Simulation summary

cubic PaSO (F4̄3m, cubic) by r2SCAN (remark: doubtful: the cell and its end members may not have kept one structure) -> mixing enthalpy with respect to Fm3̄m PaO₂ and Fm3̄m PaS₂ 522.2 meV/atom